When GaAl<sub>2</sub>InO<sub>6</sub> in R3, rhombohedral is calculated with GLLB-SC, the electron effective mass m* is 0.36 m₀.
When Ga<sub>3</sub>PAs<sub>2</sub> in P3m1, trigonal (uniaxial [1-100] strain of -3%, laterally clamped) is calculated with optB88-vdW (remark: doubtful), the electron effective mass m* is 0.29 m₀.
When SrHfO<sub>3</sub> (strontium hafnate) in Imma, orthorhombic (+1.5% (001) biaxial strain) is calculated with WC, the electron effective mass m* is 0.55 m₀.
We ran GGA-PBE on ilmenite-type LiTaO3 in R-3 and found that its electron effective mass m* is 2.94 m₀.